Calculated properties

compound	system	theory	remark	2D density of Zr(film)···Ti(electrode) close contacts [per nm²]	closest Zr(film)···Ti(electrode) contact [Å]	average length of interfacial contacts between Zr atoms of the film and Ti atoms of the electrode [Å]
short-circuited TiN(111)/Hf0.5Zr0.5O2(001)/TiN(111) capacitor with a polar Pca2_1 film and Ti-terminated electrodes	8 cation planes thick, ordered alloy, rock-salt TiN strained to fit the film, abrupt single-domain model, polarization counted from cubic fluorite, with 1/2 O removed and 1/2 N added for each outermost cation at its top interface, polarized away from the top interface, at the interface that the polarization points toward	r2SCAN+rVV10	not checked against measurements; the film became distorted at an interface; the film reconstructed here	13.9	2.87	3.37